DFT results

With HSE06, we obtain for Pb substituting for Tl (site 1 of 2) in RbScTl2I6 [R3] (1 in 6) (remark: doubtful) a net spin moment of the cell of 1 μB.
Calculations on Co_Mn in lanthanum manganese gold nitride (La2MnAuN) [P4/mmm] (25% Co doping) with HSE06 (remark: doubtful) yield a net spin moment of the cell of 7.39 μB and a largest spin moment on one atom of 3.924 μB.
Calculations on Pb_Ir in cesium potassium iridium fluoride (Cs2KIrF6) [Fm-3m] (1/4 substitution) with rMS-RPBEl yield a net spin moment of the cell of 1 μB and a largest spin moment on one atom of 0.391 μB.
Calculations on a K dopant on a Rb site in RhRb2F6 [P-3m1, #164] (1 in 6) with r2SCAN+D3(BJ) yield a net spin moment of the cell of 3 μB and a largest spin moment on one atom of 0.649 μB.
With TASK, we obtain for Au_Cr in C40 chromium disilicide (1/9 substitution) (remark: doubtful) a net spin moment of the cell of 0.998 μB and a largest spin moment on one atom of 1.246 μB.
With r2SCAN+rVV10, we obtain for Ni_Cd in cinnabar-type cadmium(II) telluride [P3121] (1/12 substitution) a net spin moment of the cell of 2 μB and a largest spin moment on one atom of 1.348 μB.
Calculations on V_Ga⁰ (next to 1 Ga and 3 Se) in ordered GaTe0.5Se0.5 [P-6m2] (periodic cell with 32 atoms) with r2SCAN+D4 (remark: doubtful: the moment doesn't fit the electron count, so bands are partly filled on this k-mesh) yield a net spin moment of the cell of 0.556 μB and a largest spin moment on one atom of 0.036 μB.
Calculations on In_Ti in ramsdellite-type titanium(IV) oxide (1/8 substitution) with r2SCAN+rVV10 yield a net spin moment of the cell of 0.958 μB and a largest spin moment on one atom of 0.152 μB.
With r2SCAN, we obtain for C substituting for O in MgLa2GeO6 [R-3] (8.33% C) a net spin moment of the cell of 2 μB and a largest spin moment on one atom of 1.040 μB.
Calculations on Cl_O in rubidium silver oxide (RbAgO2) [Cmcm] (1/16 substitution) with PBEsol yield a net spin moment of the cell of 1 μB and a largest spin moment on one atom of 0.340 μB.
With vdW-DF-C09, we obtain for W_Ti in ordered inverse spinel dimagnesium titanate (1/4 substitution) a net spin moment of the cell of 2 μB and a largest spin moment on one atom of 1.046 μB.
Calculations on a neutral B vacancy (next to 2 N) in B4N3P [Amm2] (64-atom cell) with rMS-RPBEl (remark: doubtful) yield a net spin moment of the cell of 0.326 μB and a largest spin moment on one atom of 0.021 μB.